the reaction Al(CH3)3F* → Al(CH3)2F* + CH3* on Mo(321) | harmonic transition-state theory on r²SCAN+rVV10//rev-vdW-DF2 (remark: the same calculation in rev-vdW-DF2 missed its lab check on barriers; a bond is so stretched that an adsorbate may be little more than its pieces; the barrier may be far too high, as the path may not begin at the reactant's lowest pose; the path may not begin at the reactant's pose) | log10 of the rate constant of the forward reaction in s⁻¹ at 200 °C 9.4 | log10 of the rate constant of the forward reaction in s⁻¹ at 300 °C 10.2 | log10 of the rate constant of the forward reaction in s⁻¹ at 400 °C 10.7